Simulation summary

CoFeHfSi$_2$ in I$\bar{4}$m2 | DFT-r2SCAN | V$_{zz}$ at the Hf nucleus -10.9 ×10²¹ V/m² | η of the EFG at Hf 0.00 | Hf quadrupolar coupling constant C$_Q$ (absolute value) 891 MHz | highest Hf NQR frequency 191 MHz | V$_{zz}$ at the Fe nucleus 0.68 ×10²¹ V/m² | η of the EFG at Fe 0.00
CeCoF6Rb in Imma, orthorhombic | r2SCAN+U | V$_{zz}$ at the Rb nucleus -3.91 ×10²¹ V/m² | η of the EFG at Rb 0.61 | Rb quadrupolar coupling constant C$_Q$ (absolute value) 12.6 MHz | highest Rb NQR frequency 6.68 MHz | V$_{zz}$ at the Co nucleus -8.58 ×10²¹ V/m² | η of the EFG at Co 0.85
Zn$_6$K$_2$O$_7$ in P4$_2$/mnm | DFT-r2SCAN | V$_{zz}$ at the K nucleus -0.98 ×10²¹ V/m² | η of the EFG at K 0.56 | K quadrupolar coupling constant C$_Q$ (absolute value) 1.43 MHz | highest K NQR frequency 0.754 MHz
RuMgB in Fddd | DFT-r2SCAN | V$_{zz}$ at the Mg nucleus 2.83 ×10²¹ V/m² | η of the EFG at Mg 0.54 | Mg quadrupolar coupling constant C$_Q$ (absolute value) 13.6 MHz | highest Mg NQR frequency 3.88 MHz | V$_{zz}$ at the Ru nucleus 8.63 ×10²¹ V/m² | η of the EFG at Ru 0.36